gaseous RhH(PF3)3⁺, doublet, cation of: hydridotris(trifluorophosphine)rhodium; ωB97X-D3(BJ); lowest Hirshfeld spin population on one trifluorophosphine ligand 0.01; highest Hirshfeld spin population on one trifluorophosphine ligand 0.02